DFT results

[LAK on r²SCAN geometries] amorphous InGaZnO4, O atom (bonded to 1 In, 2 Ga and 1 Zn; 2.70 Å from the defect) at an O vacancy (charge 0; the missing O was bonded to 2 Ga and 1 Zn; nearest metals Ga at 1.3 Å, Zn at 1.9 Å, Ga at 2.5 Å, Ga at 3.1 Å and Zn at 3.4 Å) (remark: such values missed their lab check; a learned potential made the glass): quadrupole coupling C_Q of ¹⁷O = 2.62 MHz